{"compound": "ordered Mg0.125Zn0.875Se", "space_group": "F-43m", "system": "interstitial fluorine (F_i), alloy with ordered site occupancies", "method": "DD-RSH-CAM", "remark": "a lower state may be missing; this method missed its lab check", "maximum stable charge state [e]": 1, "lowest thermodynamically stable charge state [e]": -1}
{"compound": "amorphous Ga-Zn-O with Ga:Zn = 5:1", "system": "Ga atom (bonded to 5 O; to 4 O without the defect; 3.84 Å from the defect) at an O vacancy (charge +2; the missing O was bonded to 3 Ga; nearest metals Ga at 1.8 Å, Ga at 1.9 Å, Ga at 2.6 Å, Ga at 3.2 Å and Ga at 3.3 Å)", "method": "r2SCAN meta-GGA", "remark": "not checked against measurements; a learned potential made the glass; includes a lasting rearrangement of the glass; without the cell's charged background, about 0.2 eV higher per unit of positive charge; with the core hole its sign may differ", "ΔEB(Ga 1s, initial state) with respect to the pristine-film Ga average [eV]": 0.20, "initial-state Ga 1s core-level binding energy shift relative to the same atom in the defect-free structure [eV]": 0.20}
{"compound": "sinoite (disilicon dinitride oxide)", "system": "chromium at the silicon position (Cr_Si), charge 0, spin 1, about C1 symmetry, nucleus: N with 2 Si at 1.71 Å and 1 Cr at 1.83 Å, 1.83 Å from the atom with the most spin", "method": "HSE06 hybrid DFT", "¹⁴N isotropic hyperfine coupling constant [MHz]": -4.92, "axial part b of the ¹⁴N hyperfine interaction (A∥ = a_iso + 2b) [MHz]": -0.95, "quadrupolar coupling constant CQ for nitrogen-14 [MHz]": -1.55, "asymmetry parameter η": 0.10, "spin density integrated over the atom's Voronoi cell [electrons]": 0.016, "s-projected spin magnetization within the atom's PAW sphere [electrons]": -0.003}
{"compound": "diamond cubic Si", "space_group": "Fd-3m", "system": "Sb on Si's site next to Sb on Si's site, net spin 0 μB at charge +2 and 1 μB at charge +1", "method": "r2SCAN meta-GGA", "remark": "the pair isn't bound at some charges; depends on the cell's size; such values missed their lab check", "PL band width W(0 K) for electron capture by the +2 state [eV]": 0.03, "emission linewidth at 0 K for hole capture by the +1 charge state [eV]": 0.04}
{"compound": "amorphous multicomponent oxide with In, Ga and Zn cations in a mole ratio of 1:2:1", "system": "O atom (bonded to 2 Ga and 1 Zn; to 2 Ga and 2 Zn without the defect; 2.77 Å from the defect) at interstitial H (charge -1; as H on metal; nearest metals Ga at 1.6 Å, Zn at 2.2 Å, Zn at 2.6 Å, Ga at 3.1 Å and Ga at 3.2 Å)", "method": "r2SCAN meta-GGA", "remark": "not checked against measurements; a learned potential made the glass; usually not the lowest form at this charge; includes a lasting rearrangement of the glass; without the cell's charged background, about 0.2 eV higher per unit of positive charge; with the core hole its sign may differ", "ΔEB(O 1s, initial state) with respect to the pristine-film O average [eV]": -0.41, "initial-state O 1s core-level binding energy shift relative to the same atom in the defect-free structure [eV]": -0.56}
{"compound": "HfO2 in the centrosymmetric orthorhombic Pbcn structure with gadolinium substituting for 12.5% of the cations and fluorine for 6.25% of the anions", "system": "zero pressure, one Hf28Gd4O60F4 SQS", "method": "r2SCAN+rVV10", "cell volume normalized per cation site [Å³]": 36.33}
{"compound": "gaseous Me2S2", "system": "name: dimethyl disulfide", "method": "binary-encounter-Bethe (BEB) theory on G0W0 levels//ωB97X-D3(BJ)", "remark": "not checked against measurements", "electron impact energy at maximum σ_ion [eV]": 65}
{"compound": "the gas-phase ligand exchange Al(CH3CH(CH3)O)(CH3)2 + SiCl(CH3)3 → Al(CH3CH(CH3)O)(CH3)Cl + Si(CH3)4", "method": "ωB97M-V//ωB97X-D3(BJ)", "remark": "not checked against measurements", "H(products) − H(reactants) at 298 K [kJ mol⁻¹]": -53.0, "free enthalpy of reaction ΔrG at 100 °C and 1 bar [kJ mol⁻¹]": -39.7, "free enthalpy of reaction ΔrG at 200 °C and 1 bar [kJ mol⁻¹]": -36.5, "free enthalpy of reaction ΔrG at 300 °C and 1 bar [kJ mol⁻¹]": -33.4, "free enthalpy of reaction ΔrG at 400 °C and 1 bar [kJ mol⁻¹]": -30.2}
{"compound": "(001) face of bare monoclinic HfO2", "system": "ordered monolayer of the carboxylic acid C12H22O2 (R-COOH → RCOO* + H*, R = undec-10-enyl, H* on a surface anion), grafting density 3.79 molecules/nm², 1 per simulation cell", "method": "rev-vdW-DF2", "remark": "this kind of calculation missed its lab check; such changes were mostly too negative; the surface may rebuild to a lower form; includes a rearrangement of the surface", "Φ_coated − Φ_uncoated (step in E_vac at zero band bending) [eV]": -1.60}
{"compound": "glassy Si4O5N2", "system": "reaction Si-O + HCl → Si-Cl + H-O of one molecule with one Si-O bond, for one representative 1.61 Å Si–O bond, attacked Si coordinated by 2 O and 2 N, leaving O by 2 Si, Si–O–Si angle 167°", "method": "PBE0-D3(BJ) on r2SCAN+rVV10 geometries", "remark": "a learned potential made the glass; the highest of 2 saddles; a higher saddle may lie on the way", "calculated Γ-point band gap of the cell at the transition state [eV]": 6.07}
{"compound": "melt-quenched amorphous InGaZnO4 (quench rate 3 K/ps)", "system": "O atom (bonded to 2 In and 1 Zn; 3.64 Å from the defect) at an O vacancy with one H 4.4 Å away (charge +1; as H on metal; the missing O was bonded to 2 Ga and 1 Zn; the metals nearest to the vacant site are Ga at 1.8 Å, Ga at 2.0 Å, Zn at 2.7 Å, Zn at 2.9 Å and Zn at 3.2 Å)", "method": "LAK on r2SCAN geometries", "remark": "such values missed their lab check; a learned potential made the glass", "¹⁷O quadrupolar coupling constant C_Q [MHz]": 4.27}
{"compound": "polar orthorhombic (Pca21) Hf0.5Zr0.5O2 with Zn on 3.12% of the cation sites and compensating vacancies on 1.56% of the O sites", "system": "(111) film at -2% biaxial strain, one quasi-random Zr16Hf15ZnO63 cell, uniform polarization reversal through the tetragonal structure", "method": "HSE06 on r2SCAN+rVV10 geometries", "remark": "not checked against measurements; the tetragonal structure is distorted", "energy barrier for polarization reversal [meV per formula unit]": 37.8}
{"compound": "hydrolytic Si–H bond scission in Si(SiH3)(OH)2–H promoted by the acid H3O⁺ in aqueous solution (silicon cluster model)", "system": "reactants plus 3 explicit H2O, etchant conc. 1 M, direct non-adduct route", "method": "PBE0-D3(BJ)/SMD//B3LYP-D4", "remark": "this method missed its lab check; the change with temperature is unreliable; probably too high, as the hydronium must stay beside the bond", "log10 k (Eyring, per bond, k in s⁻¹, 80 °C, 1 M etchant)": -4.2, "log10 k (Eyring, per bond, k in s⁻¹, 160 °C, 1 M etchant)": -2.8}
{"compound": "HfO2 layer on the (0001) surface of GaN", "system": "N atom (bonded to 4 Ga at 1.91 to 2.00 Å; 2.0 Å from the defect's centre; 1.5 Å into the GaN from the interface at the Ga face (0001) of GaN) at a Ga dangling bond (backed by three N) (charge 0; spin moment 1 μB; 0.7 Å into the GaN from the interface at the Ga face (0001) of GaN) in a stack", "method": "PBEsol ΔSCF on HSE06 geometries", "remark": "atoms' shifts narrowly missed their lab check; one small model of the interface", "N 1s core-level shift in the initial-state approximation, with respect to the same atom in the absence of the defect [eV]": 0.05, "final-state component of the N 1s CLS vs. the same atom in the defect-free cell [eV]": -0.12}
{"compound": "Ge–Ge bond oxidation in GeH(OH)2-GeH3 (a germanium cluster model) by H2SO5 in aqueous solution", "system": "stepwise oxidation by 1 molar preassociated etchant with 3 added explicit waters", "method": "ωB97M-V/SMD//B3LYP-D4", "remark": "this method missed its lab check; probably too high, as this functional overestimates saddles with a long O-O bond", "Gibbs energy of the third transition state relative to the separated reactants (2 Ge-O bonds form, Ge-Ge breaks and O-O breaks, 25 °C) [kJ/mol]": 98.9}
{"compound": "amorphous multicomponent oxide with In, Ga and Zn cations in a mole ratio of 2:1:2", "system": "O atom (bonded to 1 In, 1 Ga and 2 Zn at 1.95 to 2.18 Å), quenched sample no. 7, free of defects", "method": "HSE06 on r2SCAN geometries", "remark": "such values missed their lab check; a learned potential made the glass", "¹⁷O quadrupolar coupling constant C_Q [MHz]": 2.54}
{"compound": "cubic zinc blende Al0.75Sc0.25N with As replacing 2.08% of the anions", "system": "zero pressure, one Al36Sc12N47As SQS", "method": "GGA-PBEsol", "remark": "not checked against measurements", "a [Å]": 4.518}
{"compound": "hafnon (hafnium silicate)", "system": "boron–fluorine defect pair (B_Si–F_O), energetically preferred configuration in each charge state", "method": "r2SCAN meta-GGA", "remark": "not checked against measurements", "algebraically smallest eigenvalue of Pij, the elastic dipole tensor, in the 0 charge state (positive if the crystal expands) [eV]": -11.1, "intermediate principal elastic dipole component, charge 0 (sign convention: positive = expansive) [eV]": -8.2, "maximum eigenvalue of the elastic dipole tensor Pij for q = 0 (positive = expansive) [eV]": 0.3}
{"compound": "extra Ag atom in PSG with P:Si = 1:8", "system": "q = +1, cell-to-cell mean", "method": "r2SCAN+rVV10 on r2SCAN geometries", "remark": "not checked against measurements; the glass is a bond-switching model", "barrier to diffuse 10 Å from its lowest-energy site [eV]": 1.13}
{"compound": "beta-gallium(III) oxide", "system": "gold at the gallium position (Au_Ga), Ga(oct) site, charge state 0, [defect] = 1 × 10²⁰ cm⁻³", "method": "HSE06 (partly with r2SCAN force constants) + T-matrix and Boltzmann transport", "remark": "the same calculation in r2SCAN missed its lab check", "average defect scattering rate of 1.5 THz phonons from the force-constant difference alone [ns⁻¹]": 0.97, "average defect scattering rate of 2 THz phonons from the force-constant difference alone [ns⁻¹]": 4.0, "average defect scattering rate of 3 THz phonons from the force-constant difference alone [ns⁻¹]": 20, "average defect scattering rate of 4 THz phonons from the force-constant difference alone [ns⁻¹]": 56, "average defect scattering rate of 6 THz phonons from the force-constant difference alone [ns⁻¹]": 63}
{"compound": "ordered Hf0.5Zr0.5O2", "space_group": "Cmmm", "system": "interstitial lithium (Li_i)", "method": "DD-RSH-CAM", "remark": "the carriers may be the host's own; a lower state may be missing; this method missed its lab check on levels", "emission linewidth at 300 K for hole capture by the 0 charge state [eV]": 0.72}
{"compound": "hydroxylated m-ZrO2(-111) at a bridging OH coverage of 4.5 nm⁻²", "system": "surface Zr atom (bonded to 7 O, and to F of the adsorbate; 1.6 Å below the adsorbate-free surface's top heavy atom) beside intact adsorbed WF6, coverage = 0.75/nm2", "method": "HSE06 ΔSCF on r2SCAN+rVV10 geometries", "remark": "its lab check passed, but had no case like this; a bond of the surface opens; less sure for a transition metal in a compound", "ΔEB(Zr 3d5/2) relative to the substrate line [eV]": 0.50}
{"compound": "luzonite Ga0.75Al0.25As", "space_group": "P-43m", "system": "tin at the aluminum position (Sn_Al), alloy with ordered site occupancies", "method": "r2SCAN meta-GGA", "tin Bader net charge at a total defect charge of +1 [e]": 0.86}
{"compound": "bixbyite In2O3", "space_group": "Ia-3", "system": "interstitial H next to interstitial O, net spin 1 μB at charge 0 and 0 μB at charge -1", "method": "r2SCAN meta-GGA", "remark": "one charge is never the lowest (negative U); the host also self-traps holes; from an extrapolated curve; such barriers missed their lab check, and real ones can be far lower", "hole capture barrier Eb (classical, CCD, initial charge state q = -1) [eV]": 0.01, "Eb (Marcus), hole capture, q = -1 [eV]": 0.00}
{"compound": "near-interface Si vacancy in Si3N4/Si(001)", "system": "2.5 Å on the Si side of interface 1, site bonded to 4 Si atoms", "method": "HSE06 hybrid DFT", "remark": "one site in one model; the carrier is trapped on other atoms nearby; its rebonding leaves an atom further out short of a bond; this method missed its lab check", "29Si isotropic hyperfine interaction at the main spin-bearing atom, charge state -1 [MHz]": -470.3}
{"compound": "zinc blende Al0.67Sc0.33N co-doped with 4.17% Ca and 4.17% Ti on the cation sites", "system": "zero pressure, one Al28Sc16Ti2Ca2N48 SQS", "method": "GGA-PBEsol", "remark": "not checked against measurements", "energy difference from the wurtzite phase, E − E_wurtzite [meV per formula unit]": 116.5}
{"compound": "4H-SiC (P63mc) with Be on 1.56% of the C sites (7.6×10²⁰ cm⁻³)", "system": "periodic array of neutral dopants, site beside 4 Si (quasi-cubic), at the undoped r2SCAN lattice, site symmetry 3m, no spin-orbit coupling", "method": "TASK on r2SCAN geometries", "remark": "not checked against measurements; another form is close in energy, and other methods may prefer it; one dopant per cell can't show mixed charge states", "number of delocalized host-band carriers per dopant atom": 0.00}
{"compound": "breaking of the Ge-Si bond in a cluster model of SiGe, Ge(OH)3-SiH3, on reaction with HF in the aqueous phase", "system": "3 additional explicit water molecules, 1 M etchant, associative mechanism", "method": "ωB97M-V/SMD//B3LYP-D4", "remark": "this method missed its lab check", "ΔGRC relative to isolated reactants (T = 25 °C) [kJ mol⁻¹]": 17.7}
{"compound": "Rh(hfac)(CO)2 adsorbed on Rh(211) precovered with 4.5 Si per nm²", "system": "1.78 nm² cell, hfac: hexafluoroacetylacetonate", "method": "RPBE//rev-vdW-DF2", "remark": "the same calculation in rev-vdW-DF2 missed its lab check on clean surfaces; it binds differently on the clean surface", "change in adsorbate binding energy from the clean surface (positive = weakened, negative = strengthened) [eV]": 0.95}
{"compound": "Ruddlesden-Popper Sr5Ti4O13 with 2 K for Sr and 2 Ta for Ti in 2 formula units", "system": "lowest arrangement found, stress-free, space group C2, the ideal Ruddlesden-Popper cell's axes a ≤ b", "method": "r2SCAN+rVV10", "remark": "not checked against measurements; the cell is polar, so this may be a frozen ferroelectric's response; includes local shifts around the defects", "ionic polarization calculated from formal charges [μC/cm²]": 2.8}
{"compound": "4H-silicon carbide", "system": "aluminum–vacancy defect pair (Al_Si–V_Si), hk configuration on Si sites, total magnetic moment 3 μ_B for q = -2 and 2 μ_B for q = -3", "method": "DD-r2SCAN", "remark": "the spin is unsure; the pair isn't bound at some charges; such values missed their lab check", "vertical emission energy for radiative electron capture at charge state -2 [eV]": 0.25, "vertical photoionisation energy for electron release from charge state -3 [eV]": 0.98, "vertical PL energy, valence band hole captured by the defect at q = -3 [eV]": 2.52, "E_opt (vertical), hole photoionization to the valence band from charge -2 [eV]": 3.26}
{"compound": "amorphous Ga-Zn-O with Ga:Zn = 2:1", "system": "O atom (bonded to 3 Ga at 1.87 to 1.93 Å) (the lower in coupling of 2 such), quenched sample no. 6, free of defects", "method": "r2SCAN meta-GGA", "remark": "such values missed their lab check; a learned potential made the glass", "¹⁷O quadrupolar coupling constant C_Q [MHz]": 5.93, "electric field gradient asymmetry parameter": 0.46}